[r2SCAN] Hf₂₄CrSi₁₅ (Imm2, orthorhombic): volume = 18 Å³ per atom
[r2SCAN] antiperovskite La3InO (Pm-3m): magnetic moment = 0.0 μB per atom